Computed values

Formula  Symmetry  System  Functional  Remark  Result
InGaZnO4  P2/m, no. 10  Zn-site vacancy neighboring the H interstitial (V_{Zn}–H_{i}), Ga and Zn ordered in rows, charge 0, spin 1/2, about C1 symmetry, nucleus: Ga with 5 O at 1.87 to 2.11 Å, 1.89 Å from the atom with the most spin  hybrid DFT (HSE06)  this charge is never the stable one  quadrupole coupling eQVzz/h of ⁶⁹Ga -12.9 MHz; field-gradient asymmetry η 0.49; net spin on the atom (in its Voronoi cell) -0.011 electrons; net s spin on the atom (in its PAW sphere) -0.006 electrons; net p spin on the atom (in its PAW sphere) -0.011 electrons; net d spin on the atom (in its PAW sphere) 0.001 electrons
α-cristobalite SiO2(101) surface with 4.9 single silanol groups per nm²  -  band of the umbrella of CH3 bonded to O (2 modes per cell) at the reacting site after the step O-H* + SiPh(OMe)3 → O-SiPh(OMe)2* + MeOH, cell covering 1.6 square nanometres  r²SCAN+rVV10  not checked against measurements; the product may have lower forms  infrared intensity (per cell, field normal to the surface) 0.5 km/mol
the reaction NH2* + O* → NH* + OH* on N-terminated ε-TaN(10-11)  -  -  harmonic transition-state theory on optB88-vdW//rev-vdW-DF2  the same calculation in rev-vdW-DF2 missed its lab check on barriers; the barrier may be too low, as DFT didn't follow the whole path; a much lower path may exist  log10 of the forward rate constant in s⁻¹ (200 °C, per site at unit coverages) -1.6; log10 of the forward rate constant in s⁻¹ (300 °C, per site at unit coverages) 0.9; log10 of the forward rate constant in s⁻¹ (400 °C, per site at unit coverages) 2.7; log10 of the backward rate constant in s⁻¹ (300 °C, per site at unit coverages) 4.6
a free-standing (101) film of 12 cation layers cut from polar orthorhombic (Pca21) HfO2  -  polar axis c, with 1 × (OH⁻ added on the positive face and H⁺ added on the negative face) per 36 Å² cell  r²SCAN on r²SCAN+rVV10 geometries  not checked against measurements  surface energy (mean of both faces, relative to the crystal and free H2O at 0 K) 1.34 J/m²; energy relative to the bulk monoclinic (P21/c) phase and free H2O at 0 K 314.7 meV per cation; energy of the crystal that it was cut from relative to the bulk monoclinic (P21/c) phase 61.7 meV per cation; energy change from the bare film (per pair of charges put on the faces, taking up H2O, negative if favorable) -4.071 eV
the aqueous equilibrium [Cd(H2O)7]²⁺ + C2H2N3⁻ ⇌ [Cd(C2H2N3)(H2O)5]⁺ + 2 H2O  -  ligand, in any protonation state: 1,2,4-triazole  PBE0-D3(BJ)/SMD//B3LYP-D4 with no outer waters  the same calculation in ωB97M-V/SMD missed its lab check; the method's mean absolute error on like measurements is 8.8 log units  log10 of the binding constant at 25 °C 11.4
Y_Hf point defect in suspended monolayer 1T-HfS2  -  -  hybrid DFT (HSE06)  such sites, shapes and spins missed their lab check  net spin moment (charge +1) 0.0 μB; distance from the Y atom to its nearest neighbour, S (charge +1) 2.63 Å; Bader charge of the Y atom (charge +1) 1.99 e; net spin moment (charge -1) 0.0 μB; distance from the Y atom to its nearest neighbour, S (charge -1) 2.69 Å; Bader charge of the Y atom (charge -1) 2.00 e
Rh  Fm-3m, no. 225  bound vacancy–oxygen pair, vacancy creation plus O insertion from an O2 gas reservoir, O–Rh coordination number 3  DFT (r2SCAN)  not checked against measurements  solution energy (without zero-point energy) 1.32 eV; solution energy (with zero-point energy) 1.34 eV
isolated Br⁰–Mo⁰ atom pair  -  lowest electronic state obtained, classical binary collision, repulsive part of the potential only, energy in the centre-of-mass frame  scalar-relativistic r²SCAN  not checked against measurements  momentum-transfer cross section (at 100 eV) 4.74 Å²; momentum-transfer cross section (at 300 eV) 2.96 Å²; momentum-transfer cross section (at 1000 eV) 1.57 Å²; momentum-transfer cross section (at 3000 eV) 0.829 Å²
Y4RuCd  F-43m  r2SCAN structure  PBEsol + Boltzmann transport with a constant mean free path  the same calculation in r2SCAN missed its lab check  ordinary weak-field Hall coefficient at 295 K (negative if electron-like) 2.42 ×10⁻¹⁰ m³/C
gaseous Mg(NMe2)(OH)  -  name: (dimethylamido)(hydroxo)magnesium  PBE0-D3(BJ)//ωB97X-D3(BJ)  not checked against measurements; a structure keeps a stray imaginary mode  adiabatic ionization energy 7.22 eV
tetragonal HfO2:Gd,Nb (P42/nmc, 12.5% Gd and 12.5% Nb relative to all cations)  -  zero pressure, one Hf24Gd4Nb4O64 SQS  DFT (r2SCAN)  the same calculation in r2SCAN+rVV10 missed its lab check; the tetragonal cell is distorted, and is tetragonal only on average  mean static permittivity (at fixed strain) 39.3; lowest principal static permittivity (at fixed strain) 21.8; middle principal static permittivity (at fixed strain) 45.0; highest principal static permittivity (at fixed strain) 51.2
single In atom on freestanding pristine monolayer 1H-WSe2  -  at the energy maximum along the penetration reaction coordinate  r²SCAN+rVV10  -  deformation energy of the sheet 6.90 eV
gas-phase abstraction Si(CH3)3(N(CH3)2) + OH → Si(CH2)(CH3)2(N(CH3)2) + H2O  -  -  PBE0-D3(BJ)//ωB97X-D3(BJ)  the same calculation in ωB97M-V missed its lab check on activation energies  activation enthalpy at 298 K (from separated reactants, doublet path) -21.8 kJ/mol
RhAs  Pnma  r2SCAN structure, axes b < a < c  DFT (r2SCAN)  -  mean Fermi velocity 4.21 ×10⁵ m/s
e + SiCl2(NCO) → NCO + SiCl2+ + 2e (dissociative ionization, gas phase)  -  -  r²SCAN-D4//ωB97X-D3(BJ)  not checked against measurements  thermochemical threshold energy at 0 K 12.69 eV
an isolated pair of neutral B and Tc atoms  -  lowest electronic state found, classical scattering by the repulsive part of the potential, by centre-of-mass energy  scalar-relativistic MP2  not checked against measurements  momentum-transfer cross section (at 100 eV) 2.31 Å²; momentum-transfer cross section (at 300 eV) 1.33 Å²; momentum-transfer cross section (at 1000 eV) 0.610 Å²; momentum-transfer cross section (at 3000 eV) 0.263 Å²
*AlClI3 → *AlClI2 + *I on the Al/Sc-terminated Al3Sc(111) facet  -  -  rev-vdW-DF2  this method missed its lab check; further bonds break past the saddle  activation barrier from the adsorbed reactant 0.17 eV
Hf-doped InGaZnO4 (R3m, 11.1% of Zn sites substituted, 1.4×10²¹ cm⁻³)  -  non-SOC calculation, crystal with distinct Ga and Zn layers, ordered array of charge-neutral dopants, undoped lattice constants from r2SCAN  DFT (r2SCAN)  not checked against measurements  shift of the valence band edge on doping (aligned at the host's cores) -0.196 eV; spectral weight kept by the valence band edge 67 %; share of the valence band edge on Hf 0.3 %; shift of the conduction band edge on doping (aligned at the host's cores) -0.072 eV; spectral weight kept by the conduction band edge 99 %; share of the conduction band edge on Hf 1.0 %
H-Si(111) surface with each top Si atom singly terminated  -  etch step (*Si)GeH3 + H2O(g) → *SiH + GeH3(OH)(g) (H2O breaking the last Ge-Si back bond), computational cell spanning 1.15 nm² in the surface plane  RPBE//r²SCAN+rVV10  not checked against measurements  adsorption energy before reaction (negative if bound) 0.05 eV; reaction energy (from the separated reactants to the separated products) 0.18 eV; reaction energy (from the separated reactants to the adsorbed products, before desorption) 0.28 eV; desorption energy of the gaseous product -0.10 eV
the aqueous reaction H2O + Si(OH)(OSiH3)3 → SiH3(OH) + Si(OH)2(OSiH3)2  -  undissociated molecules at 1 mol/L in pure water, no explicit solvent  r²SCAN-D4/SMD//B3LYP-D4  checked against only a few measurements  Gibbs energy of reaction at 25 °C 3.0 kJ/mol
Al(CH3CH(CH2)CH3)(Me-amd)* → Al(Me-amd)* + CH3CH(CH2)CH3* on the Al/Rh-terminated RhAl(110) surface  -  Me-amd: N,N'-dimethylacetamidinate  RPBE//rev-vdW-DF2  this method puts whole depositions too far uphill  reaction energy (each species adsorbed separately) -0.30 eV
AlSb  -  W-on-Al substitution (W_{Al}), each chemical potential set to the energy per atom of the pure element  hybrid DFT (HSE06)  a hybrid suits this metal reservoir poorly; not checked against measurements  formation energy with Fermi level in mid gap 4.39 eV; most stable charge with Fermi level in mid gap 0.00 e; formation energy with Fermi level at valence band top (charge +1) 3.62 eV; formation energy with Fermi level at valence band top (charge 0) 4.39 eV; formation energy with Fermi level at valence band top (charge -1) 5.55 eV
zinc-blende GeSi  F-43m, no. 216  H interstitial (H_{i}), ordered structure, -1 charge state, defect concentration 1×10²⁰ cm⁻³, electron-phonon scattering neglected  HSE06 (partly with r²SCAN force constants) + T-matrix and Boltzmann transport  the same calculation in r2SCAN missed its lab check on dopants that give free carriers; from a small supercell, whose images affect the defect strongly; the real, disordered material conducts heat much less well  lattice thermal conductivity at 300 K (with only the defect's force-constant change, as if it had no mass) 85.0 W/(m K)
the gas-phase protolysis TiCpCl3 + CH3OH → Ti(CH3O)CpCl2 + HCl  -  -  PW6B95-D3(BJ)//ωB97X-D3(BJ)  the same calculation in ωB97M-V missed its lab check on transition metals' reaction enthalpies  reaction enthalpy at 298 K 3.1 kJ/mol
the gas-phase reaction RuCp2 + Si(OH)4 → Ru(OSi(OH)3)Cp + CpH  -  second reactant: a molecular model of a silanol, in a model with no Si-H; surface modeled: silica  ωB97M-V//ωB97X-D3(BJ)  -  Eckart tunneling factor at the highest transition state (100 °C) 1; Eckart tunneling factor at the highest transition state (200 °C) 1; Eckart tunneling factor at the highest transition state (300 °C) 1; Eckart tunneling factor at the highest transition state (400 °C) 1
hexagonal BN  -  Cr-on-B substitution (Cr_{B})  r²SCAN+rVV10 with HSE06 band edges  this method missed its lab check on levels  zero phonon line (electron capture at charge +1) 3.30 eV; relaxation energy (electron capture at charge +1) 0.54 eV; mean phonon energy (electron capture at charge +1) 113 meV; lower bound on the Huang Rhys factor (electron capture at charge +1) 4.8; classical barrier to nonradiative capture (electron capture at charge +1) 3.49 eV; emission width at 300 K (electron capture at charge +1) 0.59 eV
O(2×1)/Mo(110) with threefold-hollow adsorption at θ_O = 0.5  -  surface O atom (bonded to 3 Mo, and to S of the adsorbate; 0.2 Å above the adsorbate-free surface's top heavy atom) beside reacted SF6 (split into F3S (on O) and 3 × F (on Mo)), θ = 0.89 nm⁻²  RPBE ΔSCF on r²SCAN+rVV10 geometries  its lab check passed, but had no case like this; other products may be lower  core-level O 1s binding energy (from the Fermi level, calibrated to one measured line) 531.21 eV
amorphous In-Ga-Zn-O (In:Ga:Zn = 2:1:3)  -  Zn atom (neighbours O at 1.90, 1.98 and 1.98 Å; H at 1.76 Å; nearest metal Zn at 2.99 Å; 1.76 Å from the defect) at an O vacancy holding one H (charge -1; as H on metal; the missing O was bonded to 2 In and 2 Zn; nearest metals Zn at 1.9 Å, In at 1.9 Å, Zn at 2.3 Å, In at 2.6 Å and Zn at 3.7 Å)  DFT (r2SCAN)  such values missed their lab check; a learned potential made the glass; it may ionize in a larger cell; metals trap two of the electrons, and in HSE06 such forms are almost never as stable as charge +1  quadrupole coupling C_Q of ⁶⁷Zn 24.1 MHz; field-gradient asymmetry η 0.81
Al–Si co-doped polar o-phase HfO2 (Pca2_1) with Al on 6.25% and Si on 3.12% of cation sites, compensated by vacancies on 1.56% of O sites  -  stress-free, one Hf29Al2SiO63 SQS, monodomain, 1 = long axis, 3 = polarization direction with fluorite as the nonpolar reference  r²SCAN+rVV10  -  clamped-ion piezoelectric constant e33 0.49 C/m²; internal-strain part of the piezoelectric constant e33 -2.15 C/m²; clamped-ion elastic constant C33 470 GPa
bare Pnma-NiSi(010) (shortest cell edge along b)  -  surface Si atom (bonded to 4 Ni and Si, and to O of the adsorbate; 0.1 Å above the adsorbate-free surface's top heavy atom) beside intact adsorbed HCOOH, θ = 0.89 nm⁻²  RPBE ΔSCF on r²SCAN+rVV10 geometries  its lab check passed, but had no case like this; the thin slab distorts; the surface is metastable, as it has a lower form  core-level Si 2p3/2 binding energy (from the Fermi level, calibrated to one measured line) 99.94 eV; core-level Si 2p3/2 binding-energy shift (relative to the substrate's own line) 0.26 eV
RuAl (401)  Pm-3m, no. 221  unreconstructed, vicinal to Al-ended (100), lowest-energy edge termination in PBEsol at midway chemical potentials, whose least coordinated atom is Al with 6 neighbours, with 0.5 more Al atoms per period than the crystal and its terraces would have  LDA on rescaled PBEsol geometries  not checked against measurements  surface energy (chemical potentials midway between the pure elements' limits) 1.77 J/m²
gas-phase dissociative ionization e⁻ + GaMe2(AsH3) → GaMe(AsH3)⁺ + CH3 + 2 e⁻  -  -  ωB97M-V//ωB97X-D3(BJ)  not checked against measurements  thermochemical threshold energy at 0 K 8.54 eV